Cs2AcNp3O12 in C2/m by r2SCAN+U => mean Bader basin volume (Cs) 36.3 Å³, mean Bader basin volume (Ac) 21.5 Å³, mean Bader basin volume (Np) 14.1 Å³, mean Bader basin volume (O) 15.6 Å³
monoclinic K₂PbPuSe₄ in P2/m by r2SCAN+rVV10 => mean Bader basin volume (K) 21.8 Å³, mean Bader basin volume (Pb) 25.8 Å³, mean Bader basin volume (Pu) 20.7 Å³, mean Bader basin volume (Se) 38.1 Å³
ScPtGaGe in Amm2 by r²SCAN => electrons per atom (filled shells, Sc 3d) 1.9, band centre from the Fermi level (filled shells, Sc 3d) -2.66 eV, electrons per atom (filled shells, Pt 5d) 8.9, band centre from the Fermi level (filled shells, Pt 5d) -4.55 eV, electrons per atom (filled shells, Ga 4s) 1.1, band centre from the Fermi level (filled shells, Ga 4s) -7.71 eV
orthorhombic RbAuPo in Pmma by r2SCAN+rVV10 => mean Bader charge (Rb) 0.79 e, mean Bader charge (Au) -0.39 e, mean Bader charge (Po) -0.39 e
monoclinic Ca₂Ga₂GeO₇ in P2₁ by r²SCAN => elastic constant (C46) -7.8 GPa
orthorhombic CsNa₂Cl₃ in Immm by r2SCAN+rVV10 => mean Bader basin volume (Cs) 38.1 Å³, mean Bader basin volume (Na) 9.6 Å³, mean Bader basin volume (Cl) 37.6 Å³
ThCr2Si2-type NdIr₂Si₂ by r²SCAN (remark: 4f levels left out) => theoretical band gap with spin-orbit coupling 0.00 eV
orthorhombic RbNa₅P₂ in Immm by HSE => theoretical band gap 0.5 eV
monoclinic AgAuTe₂ in C2/m by r2SCAN+rVV10 => mean Bader charge (Ag) 0.12 e, mean Bader charge (Au) -0.19 e, mean Bader charge (Te) 0.04 e
monoclinic Ca₃YZr₂N₆ in C2/m by r²SCAN => resistivity times mean free path along worst axis 23.8 ×10⁻¹⁶ Ω m²
trigonal KNiScCl₆ in P312 by r2SCAN+U+rVV10 => net moment 0.2 μB per atom
Na2In2S3 in C2/m by HSE => theoretical band gap 2.3 eV